Computed values

Crystal, Space group, Case, Theory, Remark, Result
KSePTe, "Cc, monoclinic", -, r²SCAN, -, E_f -0.49 eV atom⁻¹
SrCaAu2Ga2 intermetallic, "P-3m1, trigonal", "uniaxial [1-100] strain of +1.5%, laterally clamped", HSE06, without LO-TO splitting, ω_max(Γ) 203 1/cm